First-principles data

1. YMnSi2 in #11: r2SCAN average volume per atom 17.4 Å³ per atom
2. AgNi2TeO6 in #1: HSE06 calculated band gap 1.30 eV
3. B-vanadium(V) oxide: r2SCAN elastic stiffness constant C46 8.9 GPa
4. Ba2AuSb3 in Fmmm: r2SCAN+rVV10 CIE 1976 lightness 73, a* (CIELAB colour) 1, CIELAB b* 1, colour coordinate C* (CIELAB) 1
5. La2NTe in #66: r2SCAN+rVV10 magnetic moment 0.00 μB per atom
6. BaYPd4In2 in P-6m2: r2SCAN number of 5p electrons per barium atom in filled states 6.0, EF-referenced center of mass of the occupied Ba 5p partial DOS -13.79 eV, number of 4d electrons per yttrium atom in filled states 1.9, EF-referenced center of mass of the occupied Y 4d partial DOS -2.67 eV, number of 4d electrons per palladium atom in filled states 9.4, EF-referenced center of mass of the occupied Pd 4d partial DOS -3.04 eV
7. Cs2LiCeI6 in #225: r2SCAN+U principal EFG component Vzz at the Cs site 0.00 ×10²¹ V/m², principal EFG component Vzz at the Li site 0.00 ×10²¹ V/m², principal EFG component Vzz at the Ce site 0.00 ×10²¹ V/m², principal EFG component Vzz at the I site 12.4 ×10²¹ V/m², EFG asymmetry (I) 0.00, I quadrupolar coupling magnitude 206 MHz
8. HfZrO4 (HZO) in #115: r2SCAN calculated direct-gap volume deformation potential aV -1.15 eV, bulk modulus B 188 GPa
9. antiferroelectric orthorhombic sodium niobate in #57: r2SCAN + SOC valence-band spin splitting 0.00 meV, valence-band spin-splitting constant 0.00 eV Å, energy separation of the spin-split conduction bands 0.00 meV, spin-splitting coefficient α for conduction electrons 0.00 eV Å
10. Mg8Ir2In in #12: r2SCAN CIE 1976 lightness 85, a* (CIELAB colour) 1, CIELAB b* 0.00, colour coordinate C* (CIELAB) 1
11. Ti2AlGe3 in #38: r2SCAN principal EFG component Vzz at the Al site -1.18 ×10²¹ V/m², EFG asymmetry (Al) 0.06, Al quadrupolar coupling magnitude 4.19 MHz, frequency of the uppermost Al NQR line 1.26 MHz
12. Tl2MgMnBr6 in #14: r2SCAN+U+rVV10 magnetic moment 0.00 μB per atom
13. Eu2(AsO4)(CO3) in #2: r2SCAN Eu 5d contribution to N(EF) in states per eV per Eu atom 0.023, Eu 4f contribution to N(EF) in states per eV per Eu atom 4.91, C 2p contribution to N(EF) in states per eV per C atom 0.010, As 4s contribution to N(EF) in states per eV per As atom 0.003, As 4p contribution to N(EF) in states per eV per As atom 0.007, O 2p contribution to N(EF) in states per eV per O atom 0.040
14. Ba2Au6ZnAl in R-3m: r2SCAN shortest Au–Al bond length 2.51 Å, shortest Au–Zn bond length 2.59 Å, shortest Ba–Au bond length 3.49 Å
15. Tb2Au2Sn in #127: r2SCAN ħω_p 4.32 eV, square root of the mean-square Fermi velocity 6.65 ×10⁵ m/s, ρλ 18.5 ×10⁻¹⁶ Ω m², lowest Drude plasma frequency 3.16 eV, Drude plasma energy (maximum over directions) 6.00 eV, resistivity × MFP along the best axis 9.55 ×10⁻¹⁶ Ω m²
16. Au4InSn2Sb in #139: r2SCAN average volume per atom 23.0 Å³ per atom
17. Li2Ag2ZnF6 in #12: r2SCAN + SOC valence-band spin splitting 0.00 meV, valence-band spin-splitting constant 0.00 eV Å, energy separation of the spin-split conduction bands 0.00 meV, spin-splitting coefficient α for conduction electrons 0.00 eV Å
18. TiNi5Si in P4/mmm: r2SCAN free-carrier plasma energy without interband screening 2.72 eV, minimum Drude plasma frequency over polarization directions 2.62 eV, lowest plasmon energy ħω_pl 12.95 eV, total solar absorptance of an opaque surface 38 %, luminous transmittance T_lum for a 10 nm thin film 11 %, hyperbolic bandwidth 0.00 eV
19. La3Zn2Ge in #164: r2SCAN average volume of lanthanum atoms by Bader partitioning 24.8 Å^3, average volume of zinc atoms by Bader partitioning 26.0 Å^3, average volume of germanium atoms by Bader partitioning 32.6 Å^3
20. MgMnO3 in #62: r2SCAN+U energy offset ΔE to the next same-spin valence band 0.11 eV
21. TlS2AtO8 in #12: r2SCAN mean net atomic charge of Tl from Bader analysis 0.90 e, mean net atomic charge of S from Bader analysis 4.01 e, mean net atomic charge of At from Bader analysis 1.86 e, mean net atomic charge of O from Bader analysis -1.35 e
22. Th4NpS10 in #87: r2SCAN shifted to the HSE06 gap ordinary-ray index of refraction at a wavelength of 589 nm 2.82, n (E ∥ c, λ = 589 nm) 2.81
23. HgNiGe2O6 in C2/c: r2SCAN+U effective hole mass 24° away from the [101] direction 3.4 m₀, hole effective mass along the b axis 6.4 m₀, effective hole mass 10° away from the [10−1] direction 9.2 m₀
24. cementite-type tricobalt carbide: r2SCAN (remark: metallic, and in good metals electrons carry most of the heat) bulk-to-shear modulus ratio 3.55, longitudinal speed of sound 6.27 km s⁻¹, sound velocity vT (shear mode) 2.84 km s⁻¹, average speed of sound 3.20 km s⁻¹, TD 458 K, amorphous limit of the lattice thermal conductivity 1.5 W m-1 K-1
25. Y6Cu5Ga in #65: r2SCAN number of 4d electrons per yttrium atom in filled states 2.2, EF-referenced center of mass of the occupied Y 4d partial DOS -2.05 eV, number of 3d electrons per copper atom in filled states 9.7, EF-referenced center of mass of the occupied Cu 3d partial DOS -3.17 eV, number of 4s electrons per gallium atom in filled states 1.2, EF-referenced center of mass of the occupied Ga 4s partial DOS -6.49 eV
26. Cu3RhF9 in #9: r2SCAN average volume per atom 12.6 Å³ per atom
27. Tl3HSe2O8 in #12: r2SCAN shifted to the HSE06 gap refractive index extrapolated to infinite wavelength 1.91, high-frequency dielectric constant ε∞ 3.66, refractive index at 589 nm 1.96, optical birefringence (λ → ∞) 0.063, birefringence at a wavelength of 589 nm 0.067, Abbe number 29
28. Ti2Ni3Zn in #164: r2SCAN formation energy -0.39 eV atom⁻¹
29. YCr2Al20 in #227: r2SCAN magnetic moment 0.14 μB per atom
30. CaSnSb2 in #140: r2SCAN+rVV10 ε2^inter(0.5 eV) 4.8, ε2^inter(0.75 eV) 4.6, ε2^inter(1 eV) 10, ε2^inter(1.25 eV) 17, ε2^inter(1.5 eV) 20, ε2^inter(2 eV) 25
31. Co3Ga2Ge2 in #71: r2SCAN mean net atomic charge of Co from Bader analysis -0.27 e, mean net atomic charge of Ga from Bader analysis 0.40 e, mean net atomic charge of Ge from Bader analysis 0.01 e
32. β-ditantalum nitride: r2SCAN CIE 1976 lightness 77, a* (CIELAB colour) -1, CIELAB b* 4, colour coordinate C* (CIELAB) 4